With ωB97M-V//ωB97X-D3(BJ), we obtain for the gas-phase ligand exchange In(CH3)3 + SiF4 → In(CH3)2F + SiF3CH3 (remark: not checked against measurements) an enthalpic barrier at 298 K from infinitely separated reactants along the singlet reaction path of 55.1 kJ mol⁻¹. With PW6B95-D3(BJ)//ωB97X-D3(BJ), we obtain for the formation of TaF4 and GeH3F from TaF5 and GeH3 via gas-phase abstraction (remark: the same calculation in ωB97M-V missed its lab check on activation energies; the saddle lies below the separated products; strong spin-orbit coupling is left out) a ΔH‡(298 K) relative to separated reactants on the doublet surface of 27.8 kJ mol⁻¹.